Computed values

| crystal | space group | functional | interband ε_2 averaged over 800–2500 nm |
|---|---|---|---|
| Sr3Ga3Si2 | Cmcm | r²SCAN | 18 |
| LaAgAl4Ge2 | R-3m, rhombohedral | r²SCAN | 18 |
| RhGe | Pnma | r²SCAN | 11 |
| ZrRuSn | P4/nmm, tetragonal | r²SCAN | 19 |
| Rh2TiIn | I4/mmm, tetragonal | r²SCAN | 18 |
| TiNb4Ir5 | P4/mmm, tetragonal | r²SCAN | 27 |
| AuGaGe | P6_3mc, hexagonal | r²SCAN | 27 |
| HoPtIn | P-62m, hexagonal | r²SCAN | 23 |